Calculated properties

Zr2Fe3Cu in No. 194 by r²SCAN → net moment 0.00 μB per atom
CeThSn6 in P4/mmm by r²SCAN → net moment 0.00 μB per atom